First-principles data

crystal, symmetry, theory, result
Ba2CaAuO6, Fm-3m, r2SCAN, Im ε_inter at ħω = 0.5 eV 3.6; Im ε_inter at ħω = 0.75 eV 2.8; Im ε_inter at ħω = 1 eV 2.5; Im ε_inter at ħω = 1.25 eV 0.77; Im ε_inter at ħω = 1.5 eV 1.1; Im ε_inter at ħω = 2 eV 0.00
CaAg2Al, R-3m, r2SCAN, Im ε_inter at ħω = 3 eV 4.6; Im ε_inter at ħω = 5 eV 4.6
CaMg2Al2, I4/mmm, r2SCAN, Im ε_inter at ħω = 0.5 eV 20; Im ε_inter at ħω = 0.75 eV 17; Im ε_inter at ħω = 1 eV 33; Im ε_inter at ħω = 1.25 eV 23; Im ε_inter at ħω = 1.5 eV 34; Im ε_inter at ħω = 2 eV 13
Mg7Ga2, P-31m, r2SCAN, Im ε_inter at ħω = 3 eV 3.9; Im ε_inter at ħω = 5 eV 0.90
MoCo2Zn, Fm-3m, r2SCAN, Im ε_inter at ħω = 3 eV 26; Im ε_inter at ħω = 5 eV 6.7
Ti3MnC2As2, P3m1, r2SCAN, Im ε_inter at ħω = 0.5 eV 57; Im ε_inter at ħω = 0.75 eV 41; Im ε_inter at ħω = 1 eV 35; Im ε_inter at ħω = 1.25 eV 29; Im ε_inter at ħω = 1.5 eV 22; Im ε_inter at ħω = 2 eV 18
Pd2Au2Zn3, C2/m, r2SCAN, Im ε_inter at ħω = 3 eV 8.3; Im ε_inter at ħω = 5 eV 5.4
CaLaCu2, Amm2, r2SCAN, Im ε_inter at ħω = 0.5 eV 89; Im ε_inter at ħω = 0.75 eV 63; Im ε_inter at ħω = 1 eV 38; Im ε_inter at ħω = 1.25 eV 22; Im ε_inter at ħω = 1.5 eV 15; Im ε_inter at ħω = 2 eV 9.0
VMoN2, P63/mmc, r2SCAN, Im ε_inter at ħω = 0.5 eV 46; Im ε_inter at ħω = 0.75 eV 36; Im ε_inter at ħω = 1 eV 30; Im ε_inter at ħω = 1.25 eV 27; Im ε_inter at ħω = 1.5 eV 25; Im ε_inter at ħω = 2 eV 15
Mg2Rh3Ga, P-3m1, r2SCAN, Im ε_inter at ħω = 0.5 eV 34; Im ε_inter at ħω = 0.75 eV 22; Im ε_inter at ħω = 1 eV 15; Im ε_inter at ħω = 1.25 eV 13; Im ε_inter at ħω = 1.5 eV 12; Im ε_inter at ħω = 2 eV 14
ScMgPdZn, F-43m, r2SCAN, Im ε_inter at ħω = 3 eV 8.1; Im ε_inter at ħω = 5 eV 8.6
Ti5Ge3, P63/mcm, r2SCAN, Im ε_inter at ħω = 3 eV 9.9; Im ε_inter at ħω = 5 eV 9.7
Ti2MoSi2, P4/mbm, r2SCAN, Im ε_inter at ħω = 0.5 eV 70; Im ε_inter at ħω = 0.75 eV 48; Im ε_inter at ħω = 1 eV 41; Im ε_inter at ħω = 1.25 eV 31; Im ε_inter at ħω = 1.5 eV 24; Im ε_inter at ħω = 2 eV 21
Co3PdN, Pm-3m, r2SCAN, Im ε_inter at ħω = 0.5 eV 24; Im ε_inter at ħω = 0.75 eV 32; Im ε_inter at ħω = 1 eV 30; Im ε_inter at ħω = 1.25 eV 29; Im ε_inter at ħω = 1.5 eV 28; Im ε_inter at ħω = 2 eV 25
TaNbMoMn, F-43m, r2SCAN, Im ε_inter at ħω = 0.5 eV 66; Im ε_inter at ħω = 0.75 eV 51; Im ε_inter at ħω = 1 eV 36; Im ε_inter at ħω = 1.25 eV 29; Im ε_inter at ħω = 1.5 eV 26; Im ε_inter at ħω = 2 eV 26
Zr10Ga6C, P-31m, r2SCAN, Im ε_inter at ħω = 0.5 eV 59; Im ε_inter at ħω = 0.75 eV 41; Im ε_inter at ħω = 1 eV 34; Im ε_inter at ħω = 1.25 eV 25; Im ε_inter at ħω = 1.5 eV 21; Im ε_inter at ħω = 2 eV 18
Sc2MgNb, P4/mmm, r2SCAN, Im ε_inter at ħω = 0.5 eV 52; Im ε_inter at ħω = 0.75 eV 42; Im ε_inter at ħω = 1 eV 36; Im ε_inter at ħω = 1.25 eV 39; Im ε_inter at ħω = 1.5 eV 24; Im ε_inter at ħω = 2 eV 19
TiPt3Al, C2/c, r2SCAN, Im ε_inter at ħω = 0.5 eV 53; Im ε_inter at ħω = 0.75 eV 37; Im ε_inter at ħω = 1 eV 31; Im ε_inter at ħω = 1.25 eV 28; Im ε_inter at ħω = 1.5 eV 24; Im ε_inter at ħω = 2 eV 25
Ba6Rh2Au, C2/m, r2SCAN, Im ε_inter at ħω = 3 eV 7.3; Im ε_inter at ħω = 5 eV 3.2
Ca3Pd7Ag2, R-3m, r2SCAN, Im ε_inter at ħω = 3 eV 9.9; Im ε_inter at ħω = 5 eV 4.5
LaYPd5Si2, P4/mmm, r2SCAN, Im ε_inter at ħω = 3 eV 8.7; Im ε_inter at ħω = 5 eV 7.8
Sc3Rh2Si3, Cmcm, r2SCAN, Im ε_inter at ħω = 0.5 eV 33; Im ε_inter at ħω = 0.75 eV 39; Im ε_inter at ħω = 1 eV 26; Im ε_inter at ħω = 1.25 eV 25; Im ε_inter at ħω = 1.5 eV 24; Im ε_inter at ħω = 2 eV 16
Ir4Sn3Si, Pm, r2SCAN, Im ε_inter at ħω = 3 eV 11; Im ε_inter at ħω = 5 eV 11
YCu4Zn8, I4/mmm, r2SCAN, Im ε_inter at ħω = 3 eV 12; Im ε_inter at ħω = 5 eV 6.3